First-principles data

[RPBE//rev-vdW-DF2] surface reaction MoHO2F* + H* ⟶ MoO2F* + H2* on the Mo(110) slab (remark: only an estimate, as no saddle converged): ΔE‡ from the separately adsorbed reactants = 1.64 eV
[r2SCAN+rVV10//rev-vdW-DF2] surface reaction CH3NC(CH2)O* + O* ⟶ CH3NC(CH)O* + OH* on the Ru(10-11) slab (remark: the same calculation in rev-vdW-DF2 missed its lab check): ΔE‡ from the separately adsorbed reactants = 1.50 eV